Computed values

rhombohedral ZnCrF6 (R-3) | r²SCAN+U | linear pressure coefficient of Eg: -23.3 meV/GPa | calculated volume deformation potential of the band gap aV: 0.67 eV | calculated dE_g^dir/d ln V: 1.17 eV | normalized volume derivative of the magnetic moment, (V/M)(dM/dV): 0.01 | bulk modulus (K): 28.6 GPa